HISS predicts that the (10$\bar{1}$1) surface plane of CoAs$_{2}$O$_{6}$ (#162) (film thickness 9.1 Å) (remark: not the ground state) has an electron affinity χ of 4.38 eV.